Si(001)-2×1 with all other surface sites capped by H, band of the bend of SiH bonded to Cl and two Si (the higher in wavenumber of 2 such; one mode per cell) at the reacting site before the step Cl* + H* → HCl(g) (with one atom from each of two neighbouring top atoms that aren't dimerised (SiH-Cl and GeH-H); each site atom also has an outer H), 2.4 nm² supercell | rev-vdW-DF2 | harmonic frequency ω 737 cm^-1
α-cristobalite SiO2(101) surface with 4.9 single silanol groups per nm², band of the torsion of OH bonded to Si (the higher in wavenumber of 2 such; one mode per cell) at the reacting site after the step O-H* + SiPh(OMe)3 → O-SiPh(OMe)2* + MeOH, 1.6 nm² supercell | rev-vdW-DF2 (remark: such values missed their lab check in r2SCAN+rVV10; the product may have lower forms) | harmonic frequency ω 824 cm^-1